DFT results

In₂S₃Si₂Te₃ (Cm, no. 8) / rVV10 / formation energy per atom: -0.4 eV/atom
SrPtSi2 (R-3m) / PET-OMat-S (machine-learned potential) / V/N: 21 Å3/atom
Cr₃VW₂ (Amm2, no. 38) / LAK (remark: doubtful: it includes the strain energy of another functional's geometry) / formation energy per atom: 0.3 eV/atom
BGaIn₄P₆ (C222, no. 21) / PBEsol0+SOC / computed band gap: 1.9 eV
Na₄P₂Ra (R-3m, no. 166), uniaxial [1-100] strain of -3%, laterally clamped / DFT-PBEsol / strain energy: 5.185 meV/atom / applied uniaxial stress (σ > 0 for tension): -2.203 GPa
Li₂PbRaSe₄ (I-42m, no. 121) / DFT-PBEsol (remark: without LO-TO splitting) / highest optical phonon frequency at Γ: 294 cm^-1
Pt3Au (Cmmm) / r2SCAN+SOC (remark: doubtful) / average Fermi velocity: 3.759 10⁵ m/s
Au₂Ba₂In (Immm, no. 71) / WC / DOS near E_F (about ±0.2 eV): 0.695 states/eV per atom
KSe₂Y (R3m, no. 160) / PET-OMat-S (machine-learned potential) / formation energy per atom: -1.8 eV/atom
Ba₂O₄Ta (I4/mmm, no. 139), at p = 6 GPa / DFT-HSE06 / DOS near E_F (about ±0.2 eV): 0.235 states/eV per atom
LaPtSi₃ (I4mm, no. 107) / DFT-PBEsol / DOS near E_F (about ±0.2 eV): 0.297 states/eV per atom
CuMnPtSc (F-43m, no. 216) / MS2 / DOS near E_F (about ±0.2 eV): 0.555 states/eV per atom / average Fermi velocity: 5.837 10⁵ m/s / DOS spin polarization near E_F: -8.30 % / maximum local spin moment: 4.024 μ_B